crystal, space group, system, method, N(E) within ~0.2 eV of EF [states/eV per atom]
WSbBi, I4/mmm, uniaxial [001] strain of +1.6%, SCAN, 0.406